magnesium vanadium oxide (MgV6O15) [No. 8] / r²SCAN+U / density of states at the Fermi energy: 0.048 per eV per atom
Mn6FeRu intermetallic [No. 65] / r2SCAN meta-GGA / formation energy: -0.06 eV per atom
lanthanum ruthenium palladium germanide (LaRuPdGe2) [No. 119] / r2SCAN meta-GGA / average QTAIM charge of La: 1.56 e / average QTAIM charge of Ru: -0.49 e / average QTAIM charge of Pd: -0.61 e / average QTAIM charge of Ge: -0.23 e
NaOsO2F2 [P21/c] / r2SCAN meta-GGA / electron effective mass for density of states calculations: 5.1 m0 / N_c at 300 K: 2.9e+20 cm⁻³ / energy separation to the next conduction band of the same spin: 0.03 eV / effective mass of holes: 2.1 m0 / effective hole mass for density of states calculations: 7.9 m0 / valence-band effective DOS at 300 K: 5.6e+20 cm⁻³
platinum indium phosphide (Pt7InP2) [No. 139] / r2SCAN meta-GGA / elastic constant C11: 286 GPa / elastic constant C12: 213 GPa / elastic constant C13: 181 GPa / elastic constant C33: 268 GPa / elastic constant C44: 48.2 GPa / elastic constant C66: 109 GPa
FePt12Sn3 intermetallic [No. 123] / r2SCAN meta-GGA / average Bader volume of Fe: 9.6 Å³ / average Bader volume of Pt: 17.0 Å³ / average Bader volume of Sn: 13.5 Å³
LiCrP2S7 [No. 5] / r²SCAN+rVV10 / m_e*[010]: 1.9 m0 / effective mass of electrons along the crystallographic a axis: 41 m0
Y3CuAl5 [P-62m] / r2SCAN meta-GGA / N_4d(E_F) of Y in states/(eV·Y atom): 0.66 / N_3d(E_F) of Cu in states/(eV·Cu atom): 0.14 / N_3p(E_F) of Al in states/(eV·Al atom): 0.31
francium zinc sulfide (Fr2Zn2S3) [No. 12] / r²SCAN+rVV10 / electron effective mass for density of states calculations: 0.24 m0 / N_c at 300 K: 3e+18 cm⁻³ / energy separation to the next conduction band: 0.97 eV / effective mass of holes: 1.7 m0 / effective hole mass for density of states calculations: 4.4 m0 / valence-band effective DOS at 300 K: 2.4e+20 cm⁻³
TiRhPtSn [I-4m2] / r2SCAN meta-GGA / bare plasma frequency ω_pl: 2.82 eV / √⟨v_F²⟩: 4.45 ×10⁵ m/s / figure of merit ρ_0λ: 30.2 ×10⁻¹⁶ Ω m² / minimum plasma frequency: 2.59 eV / largest intraband plasma frequency: 2.92 eV / resistivity scaling figure of merit ρλ for the best axis: 27.9 ×10⁻¹⁶ Ω m²
hafnium zirconium nitride (HfZr3N) [No. 8] / r2SCAN meta-GGA / elastic constant C44: 41.3 GPa / elastic constant C55: 65.4 GPa / elastic constant C66: 72.7 GPa / elastic constant C15: -1.2 GPa / elastic constant C25: 1.1 GPa / elastic constant C35: -1.9 GPa
cesium yttrium beryllium fluoride (CsYBe2F8) [No. 155] / r2SCAN meta-GGA / EFG V_zz (Cs): 10.0 ×10²¹ V/m² / Cs-site field-gradient asymmetry parameter: 0.00 / absolute value of the nuclear quadrupole coupling constant of cesium: 0.833 MHz / maximum cesium nuclear quadrupole resonance (NQR) frequency: 0.179 MHz / EFG V_zz (Y): -8.32 ×10²¹ V/m² / Y-site field-gradient asymmetry parameter: 0.00
zirconium iron arsenide (Zr3Fe4As4) [No. 6] / r2SCAN meta-GGA / N_4d(E_F) of Zr in states/(eV·Zr atom): 0.36 / N_3d(E_F) of Fe in states/(eV·Fe atom): 0.39 / N_4s(E_F) of As in states/(eV·As atom): 0.007 / N_4p(E_F) of As in states/(eV·As atom): 0.073
calcium manganese oxide (CaMn4O8) [No. 12] / r²SCAN+U shifted to the HSE06 gap / E_onset (direct absorption, α = 1/μm): 3.20 eV / calculated absorption onset relative to the band gap: 0.61 eV / E_onset (direct absorption, α = 10/μm): 4.39 eV / α at 589 nm (direct transitions only): 0.00 per μm / theoretical maximum power conversion efficiency of a 0.5 μm thick solar cell from direct absorption: 2.1 %
Y2Cu7In3 intermetallic [No. 10] / r2SCAN meta-GGA / EFG V_zz (Y): 3.81 ×10²¹ V/m² / Y-site field-gradient asymmetry parameter: 0.38
Ti2RuIr intermetallic [No. 123] / r2SCAN meta-GGA / worst-axis resistivity scaling figure of merit ρ_0 × λ: 14.7 ×10⁻¹⁶ Ω m²
rubidium thulium copper bromide (Rb3Tm2Cu4Br13) [No. 201] / r²SCAN+rVV10 / number of electrons in occupied 4p states per Rb atom: 6.0 / rubidium 4p band centre (filled states only, valence band top at zero): -11.19 eV / number of electrons in occupied 5d states per Tm atom: 1.8 / number of electrons in occupied 3d states per Cu atom: 9.9 / copper 3d band centre (filled states only, valence band top at zero): -0.79 eV / number of electrons in occupied 4p states per Br atom: 5.5
CaBe2Ge2-type SmNi2As2 / r2SCAN meta-GGA / elastic constant C11: 197 GPa / elastic constant C12: 91.6 GPa / elastic constant C13: 102 GPa / elastic constant C33: 208 GPa / elastic constant C44: 66.8 GPa / elastic constant C66: 45.4 GPa
RbBa2SbO5 [Immm] / r²SCAN shifted to the HSE06 gap / E_onset (direct absorption, α = 1/μm): 4.96 eV / calculated absorption onset relative to the band gap: 0.74 eV / E_onset (direct absorption, α = 10/μm): 5.33 eV / α at 589 nm (direct transitions only): 0.00 per μm / theoretical maximum power conversion efficiency of a 0.5 μm thick solar cell from direct absorption: 0.0 %
WO(PO4) [No. 15] / r²SCAN+U / B/G: 1.33 / longitudinal wave speed c_L: 5.31 km/s / v_t: 3.25 km/s / Debye velocity: 3.59 km/s / T_Debye: 463 K / κ_ph,min: 1.2 W m⁻¹ K⁻¹
Mg3Ni2Sn intermetallic [No. 227] / r2SCAN meta-GGA / EFG V_zz (Mg): -1.54 ×10²¹ V/m² / Mg-site field-gradient asymmetry parameter: 0.15 / absolute value of the nuclear quadrupole coupling constant of magnesium: 7.41 MHz / maximum magnesium nuclear quadrupole resonance (NQR) frequency: 2.21 MHz / EFG V_zz (Ni): -2.11 ×10²¹ V/m² / Ni-site field-gradient asymmetry parameter: 0.00
MgAgIn intermetallic [No. 107] / r2SCAN meta-GGA / average Bader volume of Mg: 6.8 Å³ / average Bader volume of Ag: 26.0 Å³ / average Bader volume of In: 27.8 Å³
CeNiAl4 [Cmcm] / r2SCAN meta-GGA / average Bader volume of Ce: 21.1 Å³ / average Bader volume of Ni: 27.2 Å³ / average Bader volume of Al: 14.4 Å³
Rb2SrGeCl6 [No. 14] / r²SCAN+rVV10 shifted to the HSE06 gap / static index of refraction (electronic only): 1.78 / optical dielectric constant: 3.15 / index of refraction at 589 nm: 1.82 / Δn (long-wavelength limit): 0.007 / birefringence (λ = 589 nm): 0.007 / Abbe number (ν_d): 25